First-principles data

Crystal & System & Functional & Remark & Result \\
\hline
amorphous HfO2 with 6.7 OH per nm² & reaction Ru(PhEt)(Et-chd) → Ru(PhEt)* + Et-chd (Ru(PhEt)(Et-chd) = (1-ethyl-1,4-cyclohexadiene)(ethylbenzene)ruthenium), 1.19 nm² cell & optB88-vdW//r2SCAN+rVV10 & not checked against measurements; one patch of a glass that a learned potential made & reaction energy (from the separated reactants to the adsorbed products) 0.17 eV; reaction energy (from the separated reactants to the separated products) 1.15 eV; desorption energy of the gaseous product 0.98 eV \\
elementary step *Ti(NH)Br$_{3}$ → *Ti(HBr)NBr$_{2}$ on the N/Ti-terminated (100) surface of TiN & - & optB88-vdW//rev-vdW-DF2 & this method puts whole depositions too far uphill; a bond is so stretched that an adsorbate may be little more than its pieces & reaction energy (each species adsorbed separately) 2.31 eV \\
CCCHO* + O* -> CCCO* + OH* on Rh (211) & - & rev-vdW-DF2 & not checked against measurements & reaction energy (each species adsorbed separately) -0.52 eV \\
cyclo[C(CHCH$_{3}$)CHCHCHCH](ads) → cyclo[C(CHCH$_{2}$)CHCHCHCH](ads) + H(ads) on the mixed Ru/Si-terminated (110) surface of CsCl-structured RuSi & - & rev-vdW-DF2 & not checked against measurements & reaction energy (each species adsorbed separately) 0.15 eV \\
CO$_{2}$* → CO* + O* on the Si-terminated NiSi$_{2}$(111) surface & - & r2SCAN+rVV10//rev-vdW-DF2 & not checked against measurements & reaction energy (each species adsorbed separately) 0.78 eV \\
Mo(C$_{6}$H$_{6}$)* on a-Al$_{2}$O$_{3}$ (7.2 OH/nm², formed via Mo(C$_{6}$H$_{6}$)$_{2}$ → Mo(C$_{6}$H$_{6}$)* + C$_{6}$H$_{6}$) & reaction Mo(C6H6)* + H2 → MoH(C6H6)* + H* (with that H on an atom that held the fragment), in-plane cell area 1.11 nm² & rev-vdW-DF2//r2SCAN+rVV10 & not checked against measurements; one patch of a glass that a learned potential made; the precursor's own reaction is doubtful; the slab has a lower form & reaction energy (from the separated reactants to the adsorbed products, with the surface annealed) 0.79 eV \\
the reaction BF3* → BF2* + F* on Ir(111) & - & rev-vdW-DF2 & not checked against measurements & reaction energy (each species adsorbed separately) 0.82 eV \\
the reaction SiClF3* → SiClF2* + F* on Si-terminated Mo3Si(110) & - & r2SCAN+rVV10//rev-vdW-DF2 & not checked against measurements & reaction energy (each species adsorbed separately) -0.56 eV \\